| compound | system | method | remark | oxygen-17 quadrupolar coupling C_Q [MHz] | EFG asymmetry parameter η |
|---|---|---|---|---|---|
| amorphous InGaZnO4 generated with a cooling rate of 270 K/ps | O atom (bonded to 2 In and 1 Zn; 2.84 Å from the defect) at an O vacancy (charge 0; the missing O was bonded to 2 In and 1 Ga; nearest metals Ga at 1.7 Å, In at 2.0 Å, In at 2.5 Å, Zn at 2.9 Å and In at 3.0 Å) | r2SCAN meta-GGA | such values missed their lab check; a learned potential made the glass | 4.89 | 0.70 |